formula & symmetry & system & theory & remark & b(⁹¹Zr) (axial hf coupling, A∥ = a + 2b) [MHz] \\
\hline
baddeleyite (zirconium(IV) oxide) & - & N-C pair (N$_{O}$–C$_{O}$), charge 0, spin 1/2, on the O site with 4 Zr at a mean 2.21 Å and the O site with 3 Zr at a mean 2.09 Å, about C1 symmetry, nucleus: Zr with 6 O at 2.08 to 2.21 Å and 1 C at 2.46 Å, 3.04 Å from the atom with the most spin & PBEsol on HSE06 geometries & this charge is never the stable one; the isotropic part lacks core polarization & -9.58 \\
ordered Hf$_{0.5}$Zr$_{0.5}$O$_{2}$ & Pc, monoclinic & La-F pair (La$_{Hf}$–F$_{O}$), polar orthorhombic phase, Hf and Zr in alternate (001) planes, charge +1, spin 1/2, on the O site with 1 Hf and 2 Zr at a mean 2.11 Å, about C1 symmetry, nucleus: Zr with 7 O at 2.01 to 2.35 Å, 2.11 Å from the atom with the most spin & DD-PBE0 on HSE06 geometries & a lower, rearranged state exists; the isotropic part lacks core polarization & 0.86 \\